Calculated properties

When an O atom (bonded to 2 Ga and 1 Zn; 2.60 Å from the defect) at an O vacancy (charge +2; the missing O was bonded to 2 Ga and 1 Zn; nearest metals Zn at 2.1 Å, Ga at 2.4 Å, Ga at 2.6 Å, Ga at 2.9 Å and Ga at 3.2 Å) in amorphous Ga-Zn oxide (Ga:Zn = 5:1) is calculated with HSE06 on r2SCAN geometries (remark: such values missed their lab check; a learned potential made the glass), the ¹⁷O QCC (C_Q) is 4.97 MHz.
We ran r2SCAN on an O atom (neighbours Ga at 1.85 Å (which has 4 O), In at 2.09 Å (5 O), In at 2.14 Å (4 O); 2.57 Å from the defect) at an O vacancy (charge +2; the missing O was bonded to 3 In; nearest metals In at 2.2 Å, In at 2.4 Å, In at 2.7 Å, Ga at 2.8 Å and Zn at 3.3 Å) in amorphous 2:3:1 indium-gallium-zinc oxide (remark: such values missed their lab check; a learned potential made the glass) and found that its ¹⁷O QCC (C_Q) is 6.27 MHz and its EFG asymmetry parameter η is 0.43.